Simulation summary

crystal & space group & system & method & result \\
\hline
ScZr4N5 & - & (110) film, about 10 Å thick ({210} on the underlying cubic axes), with O for the outermost N & PBEsol & average distance from each atom to its closest neighbor 2.172 Å; thickness t measured between outermost atomic centres 8.995 Å; nearest-neighbor distance between a substituted site and the rest of the film 2.165 Å \\
Ti4GaGeN2 & P-6m2 & (11-20) face, film thickness 6.0 Å & LDA & density of electronic states g(E) within roughly 0.2 eV on either side of the Fermi level 0.630 states/eV per atom \\
Mg3Y2Cu & R-3m & Fe substituting for Cu, 1 in 4 & WC & density of electronic states g(E) within roughly 0.4 eV on either side of the Fermi level 1.050 states/eV per atom; spin polarization near the Fermi level -12.34 %; largest local spin magnetic moment μ_spin 2.823 μB \\
Ti-Ir compound Ti6Ir5 & Cmmm & (010) face, film thickness 19.0 Å & r2SCAN & surface energy σ 1.99 J/m2 \\